Simulation summary

DFT (LDA) predicts that ordered Ta0.75Nb0.25AsO [P1, triclinic] (remark: doubtful: it includes the strain energy of another functional's geometry) has an E_form of -1.5 eV/atom.
DFT-HSE06 predicts that AgAl3As2Se2 [P-4m2] has a computed energy band gap of 2.1 eV.
PET-OMat-S (machine-learned potential) gives Ca2MgNSb [P4/mmm] a lowest zone-centre optic mode frequency (negative when imaginary) of 65.64 cm⁻¹.
PET-MAD-S 1.6 (machine-learned potential) gives MgGa2SiN4 [I-42m] (-1.5% biaxial strain in the (001) plane) a mean κ_lat (T = 300 K) of 92.61 W/m·K, a basal-plane (⊥ c) lattice thermal conductivity at T = 300 K of 95.00 W/m·K, a lattice thermal conductivity in the c direction at 300 K of 87.84 W/m·K and an average lattice thermal conductivity of the isotopically pure crystal at 300 K of 99.83 W/m·K.
DFT-PBEsol predicts that YLuHgO2 [I4mm, tetragonal] has a lowest zone-centre optic mode frequency (negative when imaginary) of 64.42 cm⁻¹.
DFT-PBEsol gives TaCdAg [P4/nmm, tetragonal] a ρ of 12.47 g cm⁻³, a nearest-neighbor distance averaged over all atoms of 2.838 Å, a lattice parameter a of 2.838 Å, a unit-cell edge length c of 13.27 Å and an average nearest-neighbor distance at the 12-coordinate Cd site of 2.949 Å.
DFT-PBEsol gives Mn6GaSn2Si3 [Cmmm, orthorhombic] a net magnetic moment μ of 0.8 Bohr magnetons per atom.
DFT-PBEsol gives Mg5PdGa [P4/mmm, tetragonal] a lowest zone-centre optic mode frequency (negative when imaginary) of 103.5 cm⁻¹.
TPSS gives Al3AsSb2 [I-4m2, tetragonal] (-2.4% biaxial strain in the (001) plane) a strain energy E_s of 9.254 meV atom⁻¹ and a mean in-plane normal stress in the tension-positive convention of -2.282 GPa.
GW (G₀W₀@PBEsol) predicts that MnFe3 [Pm-3m, cubic] (remark: doubtful) has an electronic density of states near the Fermi level (within about 0.4 eV) of 1.731 states/eV per atom.
r2SCAN+SOC predicts that AlIn3P3Sb [Pm] has a volume per atom of 26 A^3/atom.
DFT-r2SCAN predicts that CdZn4S5 [R3m] has a CBM effective mass of 0.19 m₀.